aqueous-phase Si–Cl cleavage through HF attack on a Si(SiH₃)₃–Cl cluster representing silicon after halogen etching, no further explicit waters, etchant at 1 mol/L, direct path with no adduct by ωB97M-V/SMD//B3LYP-D4 (remark: this method missed its lab check; the change with temperature is unreliable) => largest free energy barrier at 80 °C measured from the reactants or any preceding minimum 158.3 kJ mol⁻¹, log10 of the per-bond transition state theory rate in s⁻¹ at 80 °C in 1 M etchant -10.6
wurtzite AlN, Ti–H defect pair (Ti_Al–Hᵢ), charge -1, Cs symmetry, local vibrational mode: the 2nd highest of 3 by DFT-r2SCAN => Δω_harm (H→D at the defect) -436.6 cm-1, ν(H)/ν(D) (harmonic, H → D at the defect) 1.390
hydroxylated hexagonal La2O3(0001), with 10.0 OH per nm², etch step *La + *OH + HCl(g) → *La-Cl + H2O(g) (HCl turning OH into H2O), 1.20 nm² cell by HSE06-D3(BJ)//r2SCAN+rVV10 (remark: not checked against measurements; a higher saddle may lie on the way; includes a rearrangement after desorption; no saddle was found; the surface has many forms, and lower ones may exist; the surface is metastable, as it has a lower form) => effective activation energy Ea,eff (largest rise from any state to any subsequent state, desorption included) 0.28 eV
polar orthorhombic (Pca21) Hf₀.₅Zr₀.₅O₂ with Sc on 6.25% of the cation sites and W on 3.12% of the cation sites, stress-free, one quasi-random Zr15Hf14Sc2WO64 cell, uniform polarization reversal with oxygen crossing the cation planes, through Pbcm by DFT-r2SCAN (remark: the same calculation in r2SCAN+rVV10 missed its lab check; real films switch at far lower fields) => ideal coercive field from the steepest point of the switching energy profile, forward 16.7 MV/cm, Ec (intrinsic, max. path slope, backward) 16.6 MV/cm
ordered Hf₀.₅Zr₀.₅O₂ (Cmmm), Ag replacing Hf (AgHf) by DFT-r2SCAN (remark: this charge state isn't settled) => QTAIM charge of the Ag atom with the defect in the -1 charge state 1.30 e
gas-phase ligand exchange CrO2Cl2 + Al(N(CH3)2)3 → CrO2(N(CH3)2)Cl + Al(N(CH3)2)2Cl by ωB97X-D3(BJ) => activation entropy at 298 K and 1 bar relative to the separated reactants on the singlet surface -174.1 J/(mol K), ZPE(TS) − ΣZPE(isolated reactants) for the singlet path 1.9 kJ mol⁻¹
step in which adsorbed NH₃ and adsorbed O react to give adsorbed NH₂ and adsorbed OH on Rh(100) by optB88-vdW//rev-vdW-DF2 (remark: the same calculation in rev-vdW-DF2 missed its lab check; the barrier may be too low, as DFT didn't follow the whole path) => energy barrier measured from the isolated adsorbed reactants 0.51 eV
α-cristobalite SiO2(101) with 4.9 single silanols per nm², band of the C-H stretch of CH bonded to two C and Ru (5 modes per cell) at the reacting site before the step O-Ru(C5H5)* + H2O + H2O → O-Ru(OH)* + CpH + H2O (earlier: RuCp2 binds at O-H and loses Cp as CpH), 1.6 nm² cell by rev-vdW-DF2 (remark: such values missed their lab check in r2SCAN+rVV10) => intensity-weighted band center in the harmonic approximation 3124 cm-1
clean Cu₂O(111), C atom (in C8H21N2Si; bonded to 2 H, N and C; one of 4 alike) of reacted SiH2(NEt2)2 (split into C8H21N2Si (on Cu and O) and H (on Cu)), coverage 0.81 per nm² by PBEsol ΔSCF on r2SCAN+rVV10 geometries (remark: not checked against measurements; another termination may be more stable; the surface is metastable, as it has a lower form; includes a rearrangement of the slab; other products may be lower) => core-level C 1s binding-energy shift relative to C bonded to 2 H, N and C in gaseous SiH2(NEt2)2 0.43 eV
As vacancy with added NH near the interface of Al2O3 on As-terminated In0.5Ga0.5As(001), 1.1 Å into the In0.5Ga0.5As from interface 1, the upper As-terminated (001) face of In0.5Ga0.5As against Al2O3 by HISS (remark: one site in one model; not checked against measurements) => NH binding energy (positive = bound) vs. the free radical, charge state +1 before and after 4.86 eV, binding energy of NH (positive for bound) referenced to the free NH radical, EF at the valence-band maximum of In₀.₅Ga₀.₅As 4.09 eV, Eb (>0 bound, free NH radical reference) at midgap EF of In₀.₅Ga₀.₅As 4.86 eV, ΔEb (positive if bound) relative to a free NH radical for EF = E_CBM(In₀.₅Ga₀.₅As) 4.86 eV
NbSi2 (P6222), Bi migration by the vacancy mechanism, on Si's site, paired with a vacancy of Si, rich limits set by the pure elements or spontaneous vacancies, ignoring other compounds by optB86b-vdW on r2SCAN geometries (remark: the same calculation in r2SCAN missed its lab check; diffusion in real samples may be far faster) => activation energy of diffusion with equilibrium vacancies, Nb-rich 2.03 eV, activation energy of diffusion with equilibrium vacancies, Si-rich 2.83 eV
a shorted capacitor of tetragonal (P4mm) PbZr0.5Ti0.5O3 (001) between VN(001) electrodes, 17 cation planes thick, ending in PbO, ordered alloy, rock-salt VN strained to fit the film, abrupt single-domain model by HSE06 band edges on the r2SCAN+rVV10 line-up (remark: this method missed its lab check; carriers spilled into the film in r2SCAN+rVV10, so barriers and fields reflect a pinned band edge, not the interface) => electron injection barrier at the electrode from which the polarization points away 0.12 eV, conduction-band offset from the electrode Fermi level (P toward the interface) 0.88 eV, Φp (P pointing away from the interface) 3.41 eV, EF − EV at the interface that the polarisation points towards 2.65 eV
gas-phase proton-transfer reaction TaCl₅ + PH₃ → Ta(PH₂)Cl₄ + HCl by transition-state theory with Eckart tunneling on CCSD(T)//ωB97X-D3(BJ) (remark: the same calculation in ωB97M-V missed its lab check on rates; its basis overbinds saddles with such heavy atoms, so the barrier is probably too low) => common logarithm of the high-pressure limiting rate coefficient in cm³ molecule⁻¹ s⁻¹ at 100 °C -26.7, common logarithm of the high-pressure limiting rate coefficient in cm³ molecule⁻¹ s⁻¹ at 200 °C -23.8, common logarithm of the high-pressure limiting rate coefficient in cm³ molecule⁻¹ s⁻¹ at 300 °C -21.9, common logarithm of the high-pressure limiting rate coefficient in cm³ molecule⁻¹ s⁻¹ at 400 °C -20.6
Mn₁ on 3% biaxially strained (tensile) monolayer WSe₂ by transition-state theory on rev-vdW-DF2 with r2SCAN+rVV10's prefactor (remark: the same calculation in r2SCAN+rVV10 missed its lab check on barriers; a closer site of lower spin may have been missed) => k_hop per path along the easiest direction (T = 25 °C) 1.3e+10 s⁻¹, k_hop per path along the easiest direction (T = 100 °C) 4e+10 s⁻¹, k_hop per path along the easiest direction (T = 250 °C) 1.5e+11 s⁻¹
a-In–Ga–Zn–O with cation ratio In:Ga:Zn = 1:4:1, O atom (bonded to 3 Ga; to 3 Ga and 1 Zn without the defect; 3.55 Å from the defect) at an O vacancy holding one H (charge +1; as H on metal; the missing O was bonded to 1 In, 1 Ga and 2 Zn; nearest metals Zn at 1.9 Å, Zn at 1.9 Å, In at 2.2 Å, Ga at 2.5 Å and Ga at 3.6 Å) by DFT-r2SCAN (remark: not checked against measurements; a learned potential made the glass; without the cell's charged background, about 0.2 eV higher per unit of positive charge; with the core hole its sign may differ) => O 1s BE shift (initial state only) vs. mean O BE of the defect-free film -0.20 eV, change in the atom's initial-state O 1s binding energy on introducing the defect -0.54 eV
a-In–Ga–Zn–O with cation ratio In:Ga:Zn = 3:2:1, 10 non-hydroxyl O atoms (those within 4 Å of the defect) at interstitial H (charge -1; as a hydroxyl; nearest metals In at 2.6 Å, Ga at 2.6 Å, In at 2.6 Å, In at 2.6 Å and Ga at 2.9 Å) by DFT-r2SCAN (remark: not checked against measurements; a learned potential made the glass; it may ionize in a larger cell; metals trap two of the electrons, and in HSE06 such forms are almost never as stable as charge +1; without the cell's charged background, about 0.2 eV higher per unit of positive charge) => initial-state contribution to the mean oxygen 1s binding-energy shift from the same atoms in the absence of the defect -0.12 eV